InSbSe3 (R3m) ((0001) in-plane biaxial strain of -0.75%) was studied in rVV10, where its me* equals 0.21 m_0.